DFT results

MgZn2O3 (C2), (100) surface, 4.8 Å film
functional: PBEsol
ionization potential: 5.49 eV

Li1 N1 O2 (Imm2, orthorhombic), (110) slab, 13.9 Å thick
functional: revTPSS
ionization potential: 6.32 eV

Pb3S2Se (I4/mmm), (110) surface, 9.1 Å film
functional: PBE
ionization potential: 4.49 eV

rhombohedral SnPbS<sub>2</sub>(11-20) surface (R-3m), 8.4 Å slab
functional: SCAN
ionization potential: 4.73 eV